First-principles data

K2Ta2Se3S in P3m1, #156 by DFT (PBEsol) (remark: doubtful) -> mean high-frequency relative permittivity 11.05, zero-frequency electronic refractive index (directional average) 3.324